| Crystal | System | Functional | Remark | Result |
|---|---|---|---|---|
| reaction Mo((CH3)3CN)2(N(CH3)2)2* → Mo((CH3)3CN)(N(CH3)2)2* + (CH3)3CN* on Mo(110) precovered with 9.1 O per nm² | surface cell area 1.75 nm² | harmonic transition-state theory on r2SCAN+rVV10//rev-vdW-DF2 | the same calculation in rev-vdW-DF2 missed its lab check on clean surfaces' barriers; the layer rearranges into a higher form than its reference, and a lower one may exist | log10 of the rate constant of the forward reaction in s⁻¹ at 200 °C 9.3; log10 of the rate constant of the forward reaction in s⁻¹ at 300 °C 10.0; log10 of the rate constant of the forward reaction in s⁻¹ at 400 °C 10.5 |
| surface reaction CHCHCHC_ads → CHCHC_ads + CH_ads over Ru(10-11) | - | harmonic transition-state theory on optB88-vdW//rev-vdW-DF2 | the same calculation in rev-vdW-DF2 missed its lab check on barriers | log10 of the rate constant of the forward reaction in s⁻¹ at 200 °C 4.9; log10 of the rate constant of the forward reaction in s⁻¹ at 300 °C 6.4; log10 of the rate constant of the forward reaction in s⁻¹ at 400 °C 7.4; lg(k_rev/s⁻¹) at 300 °C, site-normalised, unit coverages 1.8 |